DFT results

Crystal & Symmetry & Case & Functional & Remark & Result \\
\hline
two-atom system of uncharged P and Cd in free space & - & lowest electronic state found, relative to the separate atoms & scalar-relativistic PBE0 & not checked against measurements & interaction energy (2 Å apart) 1.142 eV; interaction energy (2.2 Å apart) 0.277 eV; interaction energy (2.4 Å apart) -0.223 eV; interaction energy (2.6 Å apart) -0.351 eV \\
a-Si$_3$N$_4$ slab terminated by NH$_2$ (4.3 nm⁻²) and NH (4.3 nm⁻²) & - & 1,2,4-triazole adsorbed, 1.16 nm² cell & rev-vdW-DF2//r2SCAN+rVV10 & not checked against measurements; one patch of a glass that a learned potential made; the slab has a lower form & molecular adsorption energy (negative if bound) -1.03 eV \\
bare (100) face of TiN & - & reaction Ru(tmm)(CO)3 → Ru(tmm)(CO)2* + CO* (Ru(tmm)(CO)3 = tricarbonyl(trimethylenemethane)ruthenium), 1.16 nm² cell & rev-vdW-DF2//r2SCAN+rVV10 & not checked against measurements & reaction energy (from the separated reactants to the adsorbed products, with the surface annealed) -0.97 eV \\
amorphous In-Ga-Zn-O (In:Ga:Zn = 2:1:3) & - & O atom (neighbours Ga at 1.86 Å (which has 4 O), Ga at 1.96 Å (5 O), In at 2.24 Å (6 O), Ga at 2.33 Å (5 O)), defect-free, quenched sample 1 & LAK ΔSCF on r2SCAN geometries & not checked against measurements; a learned potential made the glass & core-level O 1s binding-energy shift (relative to its element's mean in the defect-free film) 0.49 eV \\
CaSi$_2$ & R$\bar{3}$m & point defect Ca$_{Si}$, site of multiplicity 6 and symmetry 3m, lowest such form found & r2SCAN + dilute-defect thermodynamics with r2SCAN vibrations & not checked against measurements & log10 of the equilibrium concentration per lattice site at 400 °C (stoichiometric crystal) -28.7; log10 of the equilibrium concentration per lattice site at 400 °C (0.2 at.% excess Ca) -15.5; log10 of the equilibrium concentration per lattice site at 400 °C (0.2 at.% excess Si) -35.4 \\
two-atom system of uncharged Te and Ba in free space & - & lowest electronic state found, relative to the separate atoms & scalar-relativistic Hartree-Fock & not checked against measurements & interaction energy (0.35 Å apart) 10329.6 eV; interaction energy (0.4 Å apart) 7212.6 eV; interaction energy (0.45 Å apart) 5173.8 eV; interaction energy (0.5 Å apart) 3801.7 eV; interaction energy (0.6 Å apart) 2108.4 eV; interaction energy (0.7 Å apart) 1278.0 eV \\
the gas-phase dissociative ionization e⁻ + WCl2Br → WClBr⁺ + Cl + 2 e⁻ & - & - & r2SCAN-D4//ωB97X-D3(BJ) & not checked against measurements & thermochemical threshold energy at 0 K 12.34 eV \\
crystalline ZnO & P63mc & etch reaction ZnO(s) + 2 HCl(g) + pyridine(g) → ZnCl2(py)(g) + H2O(g) (py = pyridine) & r2SCAN+rVV10 & - & overall reaction energy per atom removed -1.07 eV \\
Hf & P63/mmc & H trapped at a vacancy, H next to 3 Hf, including the vacancy's formation, H taken from H2 gas & RPBE on rescaled r2SCAN geometries & not checked against measurements & solution energy (without zero-point energy) 1.61 eV; solution energy (with zero-point energy from r2SCAN) 1.68 eV \\
amorphous In-Ga-Zn-O (In:Ga:Zn = 1:1:2) & - & O atom (bonded to 1 In and 3 Zn at 1.84 to 2.21 Å), defect-free, quenched sample 1 & HSE06 on r2SCAN geometries & such values missed their lab check; a learned potential made the glass & quadrupole coupling C_Q of ¹⁷O 2.67 MHz \\
the reaction CH3CH2OH* → CH3CH2O* + H* on Cu(111) & - & - & RPBE//rev-vdW-DF2 & not checked against measurements & reaction energy (each species adsorbed separately) 0.19 eV \\
the gas-phase reaction InBr3(AsH3) → InBr3 + AsH3 & - & - & ωB97M(2)//PBE0-D3(BJ) & this method missed its lab check & bond dissociation enthalpy at 298 K 52.7 kJ/mol \\
amorphous InGaZnO4 of low density (5.53 g/cm³) & - & In atom (neighbours O at 2.07, 2.08, 2.09, 2.23, 2.27 and 2.49 Å; nearest metal Zn at 3.05 Å; 4.7 Å from the defect) at an O vacancy (charge +1; the missing O was bonded to 1 In, 1 Ga and 2 Zn; nearest metals Ga at 1.8 Å, Zn at 2.0 Å, In at 2.3 Å, Zn at 2.6 Å and Ga at 3.5 Å) & HSE06 on r2SCAN geometries & not checked against measurements; a learned potential made the glass; this method's Ga and In couplings were 30 to 70% too small in two measured radicals; the isotropic part lacks core polarization; this form is never the stable one in HSE06 & isotropic ¹¹⁵In hyperfine coupling 92.0 MHz; principal ¹¹⁵In hyperfine value (smallest in size) 89.0 MHz; principal ¹¹⁵In hyperfine value (middle in size) 90.0 MHz; principal ¹¹⁵In hyperfine value (largest in size) 97.0 MHz \\
gaseous ZrCl2(NMe2) & - & name: dichloro(dimethylamido)zirconium & B2GP-PLYP-D3(BJ)//ωB97X-D3(BJ) & not checked against measurements & vertical ionization energy 6.84 eV; adiabatic ionization energy 6.74 eV; vertical electron affinity 0.73 eV; adiabatic electron affinity 0.79 eV; anion vertical detachment energy 0.83 eV \\
Cl substituting for Si at the Σ3 (112)[1-10] symmetric tilt grain boundary in fluorite CoSi2 & - & one solute atom per 1.04 nm² & GGA-PBEsol & not checked against measurements & segregation energy from a substitutional site in bulk CoSi2 (negative if bound) (most stable site) -1.05 eV \\
reaction AlH(acac)* → Al(acac)* + H* on Al/Rh-terminated RhAl(110) & - & acac: acetylacetonate & harmonic transition-state theory on RPBE//rev-vdW-DF2 & an earlier saddle may be higher & log10 of the forward rate constant in s⁻¹ (200 °C) 12.2; log10 of the forward rate constant in s⁻¹ (300 °C) 12.4; log10 of the forward rate constant in s⁻¹ (400 °C) 12.6; log10 of the backward rate constant in s⁻¹ (300 °C, per site at unit coverages) 12.1 \\